Bi1 Cl1 O2 Pb1 (Cmcm), -3% equibiaxial strain in (100) by GGA-PBEsol => longest Cl–neighbour distance in the first coordination sphere 3.564 Å, strain along the (100) plane normal 1.544 %
Al1 Cl3 (C2/m), uniaxial [010] strain of +0.5% by PBE+D3(BJ) => longest Cl–neighbour distance in the first coordination sphere 2.333 Å, average transverse strain -0.092 %
Cl3 In4 P3 (P-1) by PBE+D3(BJ) => longest Cl–neighbour distance in the first coordination sphere 2.860 Å
As2 Cl2 Mo1 Ta1 (Cm), uniaxial [001] strain of -2.4% by PBE+D3(BJ) => longest Cl–neighbour distance in the first coordination sphere 2.493 Å, average transverse strain 0.447 %
Cl2 Mn1 (C2/m), -1% equibiaxial strain in (001) by rev-vdW-DF2 => longest Cl–neighbour distance in the first coordination sphere 2.521 Å, strain along the (001) plane normal 0.773 %
CsCuCl3 (C2221), -1% biaxial strain in the (001) plane by GGA-PBEsol => longest Cl–neighbour distance in the first coordination sphere 2.346 Å, strain along the (001) plane normal 0.428 %
Au1 Br2 Cl1 Cs1 (Cm), at 0.5 gigapascals by GGA-PBEsol => longest Cl–neighbour distance in the first coordination sphere 2.365 Å, volume change -2.674 %
Al1 Cl2 Cr1 O2 (Pmm2), uniaxial [010] strain of -1.5% by rev-vdW-DF2 => longest Cl–neighbour distance in the first coordination sphere 2.314 Å, average transverse strain 0.360 %
ordered AgCl0.6I0.4 (Immm), +1% equibiaxial strain in (001) by GGA-PBEsol => longest Cl–neighbour distance in the first coordination sphere 2.888 Å, strain along the (001) plane normal -1.346 %
HfZrBr4Cl4 (P2), +3% uniaxial strain along [100] by PBE+D3(BJ) => longest Cl–neighbour distance in the first coordination sphere 2.638 Å, average transverse strain -0.647 %
Bi4 Br1 Cl3 O4 (Amm2), +1.5% equibiaxial strain in (001) by PBE+D3(BJ) => longest Cl–neighbour distance in the first coordination sphere 3.974 Å, strain along the (001) plane normal -2.238 %
As1 Cl1 Si1 (Ima2), at 0.5 gigapascals by PBE+D3(BJ) => longest Cl–neighbour distance in the first coordination sphere 2.349 Å, volume change -3.763 %